When the monoclinic Te2O5 (100)/orthorhombic PbCl2 (001) interface is calculated with r2SCAN+rVV10 with HSE06 band edges, the VBO (Te2O5 − PbCl2) is -2.25 eV and the CBO (Te2O5 − PbCl2) is -3.17 eV.